DFT results

## TiPtSi [Pnma]
DFT-r2SCAN results
linear thermal expansion coefficient αa at 300 K: 7.2 10⁻⁶/K
αb (300 K): 10.4 10⁻⁶/K
linear thermal expansion coefficient along the c axis at 300 K: 7.4 10⁻⁶/K

## CuMg₂InS₄ [I4̄2m]
r2SCAN + spin-orbit coupling results
intrinsic a-axis conductivity normalised by the relaxation time τ at 900 K: 0.0015 ×10¹⁸ per Ω m s
intrinsic electrical conductivity in the c direction divided by the relaxation time at 900 K: 0.0012 ×10¹⁸ per Ω m s

## IrPdB [Fdd2]
DFT-r2SCAN results
intrinsic resistivity at 300 K: 37.0 micro-ohm cm

## Ga₃Al₂P₃S₃ [Pmm2]
DFT-r2SCAN results
remark: signs depend on the cell's orientation
Pockels tensor component r51: 1.60 pm/V
Pockels tensor component r13: 1.50 pm/V
Pockels tensor component r23: -1.39 pm/V
Pockels tensor component r42: -1.24 pm/V
Pockels tensor component r33: 0.57 pm/V